| compound | symmetry | system | theory | remark | result |
|---|---|---|---|---|---|
| MoH2* + H* → MoH* + H2* on the Si-terminated (10-11) surface of hexagonal MoSi2 | - | - | rev-vdW-DF2 | the saddle is only one stage's, and another may be higher; DFT didn't follow the whole path | Mo-H distance in the transition state (breaking bond) 1.80 Å; H-H distance in the transition state (forming bond) 1.32 Å; magnitude of the transition state's imaginary frequency (rigid slab) 689 cm-1; net Bader charge on the adsorbate in the transition state -0.11 e; zero-point correction to the forward barrier -0.06 eV |
| W (tungsten) | Im-3m | rhodium on the tungsten sublattice at the γus configuration for (110) slip by 1/2[1-11] | DFT (r2SCAN) | not checked against measurements | segregation energy (on the site nearest the fault plane, negative if bound) -1.079 eV; change in the fault energy per 1% of sites (estimated for a dilute random solution) -65.0 mJ/m² |
| clean Mo(110) | - | S atom (bonded to 4 Mo of the surface) of reacted H2S (split into S (on Mo) and 2 × H (on Mo)), 0.89 nm⁻² coverage | r²SCAN ΔSCF on r²SCAN+rVV10 geometries | other products may be lower | core-level S 2p3/2 binding energy (from the Fermi level, calibrated to one measured line) 161.61 eV |
| gas-phase reaction HfCl3(NMe2) → HfCl2(NMe2) + Cl | - | - | ωB97M-V//PBE0-D3(BJ) | not checked against measurements | bond dissociation enthalpy at 298 K 513.9 kJ/mol; Gibbs energy of reaction at 298 K and 1 bar 475 kJ/mol; Gibbs energy of reaction at 500 K and 1 bar 447 kJ/mol; Gibbs energy of reaction at 700 K and 1 bar 420 kJ/mol |
| amorphous InGaZnO4 of low density (5.24 g/cm³) | - | Zn atom (bonded to 4 O; 3.06 Å from the defect) at an O vacancy holding one H (charge -1; as H on metal; the missing O was bonded to 2 Ga and 1 Zn; nearest metals Ga at 1.8 Å, Ga at 1.9 Å, Zn at 2.4 Å, Zn at 3.1 Å and Zn at 3.3 Å) | LAK on r²SCAN geometries | such values missed their lab check; a learned potential made the glass; metals trap two of the electrons, and in HSE06 such forms are almost never as stable as charge +1 | quadrupole coupling C_Q of ⁶⁷Zn 15.1 MHz |
| zinc-blende SiGe | F-43m | Ag on Si's site, an ordered alloy, in its lowest form at each charge | DFT (r2SCAN) | the spin is unsure; not checked against measurements | relaxation volume (charge +1, Fermi level at the valence band top) 7.3 Å³; relaxation volume (charge +1, Fermi level at the conduction band bottom) 4.5 Å³; slope of the formation energy with tensile biaxial strain in the (001) plane (charge +1, Fermi level at the valence band top) -50 meV/%; slope of the formation energy with tensile strain under uniaxial stress along [110] (charge +1, Fermi level at the valence band top, minimum over orientations) -51 meV/%; slope of the formation energy with tensile strain under uniaxial stress along [110] (charge +1, Fermi level at the valence band top, maximum over orientations) 3 meV/% |
| tetragonal PTO | P4mm | substitutional Si on the Pb site (Si_Pb) | DD-RSH-CAM | a lower state may be missing | transition level above valence band (+2/+1) 2.89 eV; transition level below conduction band (+2/+1) 0.99 eV; transition level above valence band (+1/0) 3.21 eV; transition level below conduction band (+1/0) 0.67 eV |
| the gas-phase reaction CH3CH(CH3)OH → CH3C(CH3)OH + H | - | - | optB88-vdW//PBE0-D3(BJ) | not checked against measurements | reaction enthalpy at 298 K 376.1 kJ/mol |
| GaN (P63mc) with Be on 1.39% of the Ga sites (6.1×10²⁰ cm⁻³) | - | periodic array of neutral dopants, at the undoped r2SCAN lattice, no spin-orbit coupling | DFT (r2SCAN) | not checked against measurements | band velocity relative to the undoped band's (corrected for the array's band folding, at the Fermi surface) 0.98; spectral weight kept by the unfolded band (at the Fermi surface) 81 %; share of the band on Be (at the Fermi surface) 0.4 %; share of the band on the replaced atom before doping (at the Fermi surface) 0.3 % |
| the reactant complex of the gas-phase oxidative addition Ir(acac) + CH3OH → IrH(CH3O)(acac) | - | singlet; acac: acetylacetonate | ωB97X-D3(BJ) | - | entropy at 298 K and 1 bar relative to the separated reactants -156.3 J/(mol K); total Hirshfeld charge on the first reactant's atoms -0.21 e |
| Si-substituted Pbca Hf0.5Zr0.5O2 (antipolar orthorhombic), Si/(all cations) = 9.38% | - | zero external stress, random alloy modelled by one Zr15Hf14Si3O64 SQS | DFT (LDA) | not checked against measurements | shortest edge of the pseudocubic cell 4.942 Å; middle edge of the pseudocubic cell 5.020 Å; longest edge of the pseudocubic cell 5.138 Å |
| bilayer of MoSSe (S-Mo-Se from the bottom) on WSe2 with its upper layer shifted 5/12 of the cell's long diagonal from AbA AcA stacking | - | sites lettered from the bottom, anions in capitals, strained to a common lattice, AbA BaB is at 1/3 | r²SCAN+rVV10 | not checked against measurements | energy relative to AbA BaB stacking 9.94 meV per unit cell; interlayer spacing between the facing atomic planes 3.230 Å; electrostatic potential step (vacuum above minus below) 623.3 mV |
| zinc-blende aluminum phosphide | - | substitutional Sn on the P site (Sn_P) | G0W0@r²SCAN + r²SCAN relaxation energies | not converged with the cell's size; not checked against measurements | transition level above valence band (0/-1) 1.41 eV |
| wurtzite Al0.75Sc0.25N co-doped with Zn (4.17% of cation sites) and Zr (4.17% of cation sites) | - | stress-free, Al32Sc12Zr2Zn2N48 SQS supercell, one configuration, monodomain | DFT (r2SCAN) | the same calculation in r2SCAN+rVV10 missed its lab check | piezoelectric constant d33 16.5 pm/V; piezoelectric constant d31 -6.1 pm/V; piezoelectric constant d15 -2.9 pm/V; piezoelectric constant d33,f of a clamped film (along c) 9.76 pm/V |
| amorphous SiO2 surface with an OH density of 4.1 nm⁻² | - | MoOCl4 adsorbed, A = 1.45 nm² per cell | transition-state theory on optB88-vdW//r²SCAN+rVV10 | not checked against measurements; one patch of a glass that a learned potential made; the slab has a lower form | Arrhenius activation energy of molecular desorption (250 °C) 0.85 eV; log10 of the rate constant of molecular desorption in s⁻¹ (150 °C) 7.3; log10 of the rate constant of molecular desorption in s⁻¹ (250 °C) 9.3; log10 of the rate constant of molecular desorption in s⁻¹ (350 °C) 10.6; log10 of the rate constant of molecular desorption in s⁻¹ (450 °C) 11.5 |
| gaseous InMe2(SMe) | - | name: (methanethiolato)dimethylindium | ωB97M-V//ωB97X-D3(BJ) | - | In 5p share of the extra electron's orbital in the relaxed anion 42 %; In 5s share of the extra electron's orbital in the relaxed anion 22 %; C 2p share of the extra electron's orbital in the relaxed anion 10 %; S 3p share of the extra electron's orbital in the relaxed anion 8 %; H 1s share of the extra electron's orbital in the relaxed anion 4 %; share of the extra electron's orbital in the relaxed anion that lies outside the free atoms' occupied shells 9 % |